AK13 predicts that Mn₃WO₆ [R3̄, No. 148] (remark: not the ground state) has an energy at which optical absorption first reaches 10 per micrometre of 1.638 eV, a spectral reflectance at 589 nm of 23.34 %, a real refractive index (589 nm) of 2.401, an imaginary refractive index (589 nm) of 0.981, a real refractive index (193 nm) of 2.105 and an imaginary refractive index (193 nm) of 0.826.